* reaction Ir(Me-amd)(CO)2* → Ir(Me-amd)(CO)* + CO* on Ir(111) precovered with 5.6 NH per nm², 1.61 nm² cell, Me-amd: N,N'-dimethylacetamidinate: optB88-vdW//rev-vdW-DF2 (remark: the same calculation in rev-vdW-DF2 missed its lab check on clean surfaces' barriers; the layer has a lower arrangement that the search missed; the saddle has no imaginary mode on a rigid slab; the layer rearranges into a higher form than its reference, and a lower one may exist; the search may have missed a lower arrangement of the layer) activation barrier from the adsorbed reactant 0.63 eV, energy of the transition state relative to the gas-phase reactant -1.81 eV, energy of the transition state less that on the clean surface, both relative to the gas 1.40 eV
* detachment of the CCHCHCHCH ring from Rh(cyclo[CCHCHCHCH])(CH₂CHCHCH₂)* on Rh(100), with the ring and Rh(CH₂CHCHCH₂) both remaining adsorbed: r2SCAN+rVV10//rev-vdW-DF2 (remark: the same calculation in rev-vdW-DF2 missed its lab check; an adsorbate's ring lies on the surface, and has nearly left its metal) activation barrier from the adsorbed reactant 0.81 eV